Simulation summary

[DFT-LDA] MoIr (Pmma, orthorhombic) (remark: doubtful: it includes the strain energy of another functional's geometry): enthalpy of formation = -0.31 eV/atom
[EAM (force field)] Ag3Cu4 (I4/mmm, tetragonal), -2% biaxial strain in the (001) plane (remark: doubtful: it relaxed to a cell whose proportions differ from the given one's by over 8%): V/N = 14.0 A^3/atom
[HSE] Sr5Bi2OSe (P4/mmm, tetragonal): computed direct band gap = 1.452 eV
[PBEsol+SOC] Hf5CoZn4 (P4/mmm, tetragonal): electronic DOS in a window of about ±0.2 eV centered on the Fermi energy = 0.498 states/eV per atom